{"formula": "AsCa2ClMg2Se2", "sg": "Imm2", "xc": "HSE06", "highest Γ-point phonon frequency of the simulation cell [cm-1]": 287.8, "formation energy referenced to the I4/mmm phases of Ca4AsSe2Cl and Mg4AsSe2Cl [meV atom⁻¹]": 35.09}